At the r2SCAN+rVV10 level, the reaction O-[C3H9Si]* + InMe3 → O-InMe2* + [C3H9Si]Me (InMe3 = trimethylindium) at a full inhibitor layer of (dimethylamino)trimethylsilane (bound by SiMe3(NMe2) + H* → SiC3H9* + C2H7N; 2.8 per nm²) on amorphous SiO2 with 4.1 OH per nm² (1.45 nm² cell) (remark: one patch of a glass that a learned potential made; the slab has a lower form) shows a Bader charge of the reacting O atom at the transition state of -1.64 e, a Bader charge of the reacting Si atom at the transition state of 2.90 e, a Bader charge of the reacting In atom at the transition state of 1.38 e and a Bader charge of the reacting C atom at the transition state of -0.54 e.